Simulation summary

With r²SCAN, we obtain for Al substituting for Ru at the coincidence interface of RuAl(110) with Ti-terminated TiN(111) (one antisite atom per 1.64 nm², matched at 13:21 surface cells, rotated by 11.3°, TiN strained by 1.7% and -1.2%) (remark: not checked against measurements; an idealized interface, with no sites tried inside the TiN; the conductor would break within itself first) a free-surface segregation energy from a substitutional site in bulk RuAl (negative if bound) (antisite atom on the RuAl fracture surface) of -0.99 eV.